Simulation summary

the •Si≡Si3 defect near the SiO2/Si(001) interface in model 3 (0.8 Å into the Si from interface 2, total charge 0, reaction: Si• + HF → Si-F + H) was studied in r2SCAN+rVV10 (remark: one path at one site in one model; the released atom ends up bonded, not free; not checked against measurements), where its IS energy referenced to the separated reactants, neutral dangling bond and gas-phase HF equals -0.28 eV and its relative energy of the transition state (zero: separated neutral dangling bond and HF gas molecule) equals 0.77 eV. the Si dangling bond with one back bond each to Ge, O and Si near the SiO2/Si0.5Ge0.5(001) interface (Si0.5Ge0.5 strained to Si) (0.7 Å into the Si0.5Ge0.5 from interface 2, total charge 0, reaction: Si• + HF → Si-F + H) was studied in RPBE (remark: one path at one site in one model; the released atom ends up bonded, not free; an end point may not be fully relaxed; the path dips below its start; not checked against measurements), where its IS energy referenced to the separated reactants, neutral dangling bond and gas-phase HF equals 0.86 eV.